Computed values

CrIr (P-6m2), (11-20) surface, 9.3 Å film; GGA-PBEsol; E_vac − EF 4.75 eV
HfMoSi (P-62m, #189), (10-10) surface, 12.1 Å film; TASK; E_vac − EF 3.73 eV
SnSeTe (C2/m, #12), (100) surface, 17.5 Å film; HSE; E_vac − EF 5.18 eV
Ca2MgRh3 (P6_3/mmc, #194), (10-10) surface, 9.5 Å film; GGA-PBEsol; E_vac − EF 3.06 eV
Y5Bi4Te (I4/m), (100) surface, 9.8 Å film; r²SCAN; E_vac − EF 3.53 eV
Ba2TaS2Se2 (I4/mmm, #139), (001) surface, 16.1 Å film; HSE; E_vac − EF 3.16 eV
Ta5NbMo6 (Immm, #71), (001) surface, 13.5 Å film; HSE; E_vac − EF 4.70 eV
Ag4Al3 (Immm, #71), (100) surface, 6.1 Å film; HSE; E_vac − EF 4.11 eV